DFT results

r2SCAN meta-GGA gives CaMg2NSb (P4/mmm) a V/N of 18.6 A^3/atom.